Simulation summary

We ran HSE on Al$_4$Ni$_5$Ge (P4/mmm, no. 123) and found that its E$_f$ is -0.61 eV per atom.